Si(OEt)4 adsorbed on amorphous InGaZnO4 with 6.9 OH per nm², coverage 0.86 per nm², intact by r2SCAN+rVV10 (remark: partly dissociated, with a bond stretched by over 18%; one small patch, and a learned potential made the glass; the surface is metastable, as it has a lower form; a bond of the surface opens) → net Bader charge on the adsorbate 0.12 e, vacuum level shift on adsorption -0.13 eV